With DFT-PBEsol, we obtain for He migration by the interstitial mechanism in 3C-SiC in F-43m (path: the lowest for long-range travel, charge 0) (remark: not checked against measurements) a lowest eigenvalue of the saddle-point elastic dipole tensor relative to the orientation-averaged ground state (positive for lattice expansion) of -5.9 eV, an intermediate principal value of the saddle-point elastic dipole tensor relative to the orientation-averaged ground state (positive = expansive) of 6.7 eV and a largest principal value of the saddle-point elastic dipole tensor relative to the orientationally averaged ground-state dipole tensor (positive for lattice expansion) of 6.7 eV.